Simulation summary

r²SCAN run on Co3Pd5 (P4/mmm) finished: g(EF) = 0.79 per eV per atom
r²SCAN run on Ag5Au5In (P-1) finished: g(EF) = 0.27 per eV per atom